First-principles data

crystal, space group, theory, energy of mixing from CdS and HgS in the F-43m structure [meV/atom]
ordered Cd0.75Hg0.25S, P-43m, Stillinger-Weber (force field), 0.048